Simulation summary

the gas-phase dissociative electron attachment e⁻ + HfH3(SH) → HfH3 + SH⁻ / CCSD(T)//ωB97X-D3(BJ) (remark: not checked against measurements) / 0 K thermochemical threshold energy 2.09 eV
gas-phase dissociative ionization e⁻ + ZnMe2(OMe2) → ZnMe(OMe2)⁺ + CH3 + 2 e⁻ / r2SCAN-D4//ωB97X-D3(BJ) (remark: not checked against measurements) / 0 K thermochemical threshold energy 8.24 eV
dissociative ionization of gas-phase BiF5 by electron impact to give BiF4⁺ + F + 2e⁻ / ωB97M-V//ωB97X-D3(BJ) (remark: not checked against measurements) / 0 K thermochemical threshold energy 13.83 eV
Cl⁻ production by DEA to gas-phase WCl(OH) with W(OH) as the neutral fragment / ωB97M-V//ωB97X-D3(BJ) (remark: not checked against measurements; a ground state's spin is unsure) / 0 K thermochemical threshold energy 1.33 eV
electron-attachment-induced dissociation of gaseous NiCl into Cl⁻ and a neutral nickel atom / r2SCAN-D4//ωB97X-D3(BJ) (remark: not checked against measurements; the double hybrid and the other functionals disagree; an electronic state is unsure) / 0 K thermochemical threshold energy 0.23 eV
gas-phase dissociative electron attachment e⁻ + NHEt → C2H5 + NH⁻, parent molecule: ethylaminyl radical / ωB97M-V//ωB97X-D3(BJ) (remark: not checked against measurements) / 0 K thermochemical threshold energy 3.06 eV
gas-phase DEA channel Co(SiCl3)(CO)3 + e⁻ → Co(SiCl3)(CO)2⁻ + CO / PBE0-D3(BJ)//ωB97X-D3(BJ) (remark: not checked against measurements; the double hybrid and the other functionals disagree) / 0 K thermochemical threshold energy -1.27 eV
gas-phase ion-pair formation e⁻ + ZnMeF → ZnMe⁺ + F⁻ + e⁻ / PBE0-D3(BJ)//ωB97X-D3(BJ) (remark: not checked against measurements) / 0 K thermochemical threshold energy 9.44 eV
the gas-phase ion-pair formation e⁻ + SnCl3(NEt2) → SnCl2(NEt2)⁺ (as loosely held pieces) + Cl⁻ + e⁻ / PBE0-D3(BJ)//ωB97X-D3(BJ) (remark: not checked against measurements) / 0 K thermochemical threshold energy 5.83 eV
the gas-phase dissociative electron attachment e⁻ + Ti(C5Me5)(OMe) → Ti(OMe)⁻ + C5Me5 / PBE0-D3(BJ)//ωB97X-D3(BJ) (remark: not checked against measurements) / 0 K thermochemical threshold energy 3.65 eV
gas-phase dissociative electron attachment e⁻ + SnH3(NHtBu) → SnH2(NHtBu) + H⁻ / r2SCAN-D4//ωB97X-D3(BJ) (remark: not checked against measurements) / 0 K thermochemical threshold energy 2.19 eV
dissociative ionization of gas-phase NiHF by electron impact to give NiF⁺ + H + 2e⁻ / B2GP-PLYP-D3(BJ)//ωB97X-D3(BJ) (remark: not checked against measurements) / 0 K thermochemical threshold energy 11.96 eV
gas-phase DEA channel AlH2(OH2) + e⁻ → AlH2⁻ + H2O / r2SCAN-D4//ωB97X-D3(BJ) (remark: not checked against measurements) / 0 K thermochemical threshold energy -0.27 eV
gas-phase dissociative electron attachment e⁻ + Hf(NMe2)2(OH)2 → Hf(NMe2)2(OH)⁻ + OH / ωB97M-V//ωB97X-D3(BJ) (remark: not checked against measurements) / 0 K thermochemical threshold energy 5.50 eV
the gas-phase dissociative ionization e⁻ + TaI2 → TaI⁺ + I + 2 e⁻ / CCSD(T)//ωB97X-D3(BJ) (remark: not checked against measurements; includes a large, rough spin-orbit shift; a ground state's spin is unsure) / 0 K thermochemical threshold energy 10.86 eV
gas-phase dissociative ionization e⁻ + GeH2(OMe)2 → GeH2(OMe) + OCH3⁺ (rearranged) + 2 e⁻ / B2GP-PLYP-D3(BJ)//ωB97X-D3(BJ) (remark: not checked against measurements) / 0 K thermochemical threshold energy 11.11 eV
dissociative ionization of gas-phase YBr2(NH2) by electron impact to give YBr(NH2)⁺ + Br + 2e⁻ / ωB97M-V//ωB97X-D3(BJ) (remark: not checked against measurements) / 0 K thermochemical threshold energy 10.70 eV
gas-phase dissociative ionization e⁻ + CF3CH=CF2 → CF3CCF2⁺ (rearranged) + H + 2 e⁻, parent molecule: 1,1,3,3,3-pentafluoropropene / r2SCAN-D4//ωB97X-D3(BJ) / 0 K thermochemical threshold energy 12.45 eV
gas-phase dissociative ionization e⁻ + n-C3F7I → CF3CF2CFI⁺ + F + 2 e⁻, parent molecule: heptafluoro-1-iodopropane / PBE0-D3(BJ)//ωB97X-D3(BJ) / 0 K thermochemical threshold energy 13.21 eV
O-loss channel forming AsI⁻ in DEA to gaseous AsOI / CCSD(T)//ωB97X-D3(BJ) (remark: not checked against measurements) / 0 K thermochemical threshold energy 3.53 eV
the gas-phase dissociative electron attachment e⁻ + SnCl3(OtBu) → SnCl2(OtBu)⁻ + Cl / ωB97M-V//ωB97X-D3(BJ) (remark: not checked against measurements) / 0 K thermochemical threshold energy -0.14 eV
gas-phase dissociative ionization e⁻ + Cu(acac)(PF3) → Cu(PF3) + acac⁺ (rearranged) + 2 e⁻, acac: acetylacetonato / ωB97M-V//ωB97X-D3(BJ) (remark: not checked against measurements) / 0 K thermochemical threshold energy 12.76 eV
O⁻ production by DEA to gas-phase CrOF2 with CrF2 as the neutral fragment / PBE0-D3(BJ)//ωB97X-D3(BJ) (remark: not checked against measurements) / 0 K thermochemical threshold energy 3.25 eV
dissociative ionization of gaseous AlH by electron impact to form Al⁺ + H + 2 e⁻ / r2SCAN-D4//ωB97X-D3(BJ) (remark: not checked against measurements) / 0 K thermochemical threshold energy 9.06 eV